First-principles data

We ran optB86b-vdW on calcium zinc oxide (Ca2ZnO3) in P2_1/m (remark: doubtful: it includes the strain energy of another functional's geometry) and found that its E_f is -2.61 eV per atom.
We ran r²SCAN+D3(BJ) on molybdenum vanadium sulfide (MoVS4) in P2/m and found that its E_f is -0.92 eV per atom.
We ran optB88-vdW on intermetallic RhNi2Sn in P4/mmm and found that its E_f is -0.19 eV per atom.
We ran MACE-MPA-0+D3(BJ) (machine-learned potential) on In3TlH4O4 in P1 and found that its E_f is -0.80 eV per atom.
When intermetallic AgPdGa in P-6m2 is calculated with WC, the E_f is -0.34 eV per atom.
When intermetallic Ti2MoAl5 in Pmm2 is calculated with HSE06, the E_f is -0.37 eV per atom.
When Rb2SiCl6 in Fm-3m is calculated with WC, the E_f is -1.76 eV per atom.
When double perovskite InNaCs2Br6 is calculated with HSE06, the E_f is -1.59 eV per atom.